DFT results

Calculations on a free-standing (101) film of 6 cation layers cut from tetragonal (P42/nmc) Hf0.5Zr0.5O2 (indexed on a 3.6 × 3.6 × 5.2 Å cell, Hf and Zr in alternate planes, bare, doped with 2 Sm for Hf and 1 O vacancy per 45 Å² cell, dopants in the middle layers) with PBEsol on r2SCAN+rVV10 geometries (remark: not checked against measurements; the doped film is only metastable; includes a rearrangement of a face) yield a ΔE_sol for host + bixbyite Sm2O3 → Sm-doped host + monoclinic HfO2 of -0.235 eV per Sm and a magnitude of the doping-induced change in the vacuum-level step of 0.45 eV.